GaCuSi2P4 (space group No. 121)
functional: HSE06+D3
low-frequency dielectric constant: 11.3

Fe2BiLaO6 (space group No. 146)
functional: r2SCAN+U, with HSE06's ε∞
low-frequency dielectric constant: 48.7